DFT results

r2SCAN molecular dynamics gives the recoil ejection of B from the surface of free monolayer of h-BN (kick 50° from the outward normal at a random open azimuth to the B atom, which has 3 B-N bonds to the surface and is outermost, 4.06 nm² cell at 0 K, one trajectory after a recoil of 20.46 eV) a rise of the B (at 4.53 fs) of 0.54 Å, a rise of the B (at 8.9 fs) of 1.02 Å, a rise of the B (at 15.17 fs) of 1.55 Å, a rise of the B (at 21.81 fs) of 2.01 Å, a rise of the B (at 32.14 fs) of 2.54 Å and a rise of the B (at 49.56 fs) of 3.02 Å.